Simulation summary

According to r2SCAN on HSE06 geometries, interstitial Rh in diamond cubic Si (Fd-3m) (charge +1, spin 1, about Td symmetry) has a net spin magnetization summed over all Rh sites of 0.69 electrons and a net spin magnetization summed over all Si sites of 1.31 electrons.